AgScTe2 [#166] by r2SCAN+rVV10 → bulk modulus 59 GPa
Mo5N4 [#166] by DFT (r2SCAN) → bulk modulus 357 GPa
Na3Mo4O12 [Im-3] by DFT (r2SCAN) → bulk modulus 150 GPa
HfSBr [#160] by r2SCAN+rVV10 → bulk modulus 43 GPa